| Compound | Space group | System | Method | Remark | Net p spin on the atom (in its PAW sphere) [electrons] |
|---|---|---|---|---|---|
| monoclinic Ga2O3 | - | Hf-Fe pair (Hf_Ga–Fe_Ga), charge +1, spin 5/2, on the Ga site with 6 O at a mean 2.00 Å and the Ga site with 6 O at a mean 2.00 Å, about C1 symmetry, nucleus: O with 3 Ga at 1.87 to 2.10 Å and 1 Fe at 2.05 Å, 2.05 Å from the atom with the most spin | hybrid DFT (HSE06) | - | 0.070 |
| Si2N2O | Cmc21 | P-C pair (P_Si–C_N), charge -1, spin 1/2, about C1 symmetry, nucleus: O with 2 Si at 1.60 to 1.62 Å, 3.87 Å from the atom with the most spin | hybrid DFT (HSE06) | this charge is never the stable one | 0.002 |